Simulation summary

DFT (PBEsol) gives GdSeF in P4/nmm a Θ_D (elastic) of 322.6 K.
DFT (PBEsol) gives NaLiMgTe2 in P3m1 a Θ_D (elastic) of 208.0 K.
DFT (PBEsol) gives HfSi5C6 in R3 a Θ_D (elastic) of 749.0 K.
DFT (PBEsol) gives CrIr5 in Cmmm a Θ_D (elastic) of 469.2 K.
DFT (PBEsol) predicts that BeCdSi2P4 in I-4 has a Θ_D (elastic) of 491.5 K.
MACE-MPA-0 (machine-learned potential) gives AlB2P2As in Imm2 a Θ_D (elastic) of 519.4 K.
DFT (PBEsol) gives Pb6S5Te in C2/m a Θ_D (elastic) of 214.1 K.
hybrid DFT (HSE06) gives TiCdGa2 in P4/mmm a Θ_D (elastic) of 346.6 K.